{"formula": "H adsorbed on the Al/Co-terminated (110) surface of CoAl with 6.6 preadsorbed Cl atoms per nm²", "case": "cell cross-section 0.91 nm^2", "xc": "rev-vdW-DF2", "shortest interfacial H–Co bond, adsorbate H to surface Co [angstrom]": 1.66, "shortest interfacial H–Al bond, adsorbate H to surface Al [angstrom]": 1.82}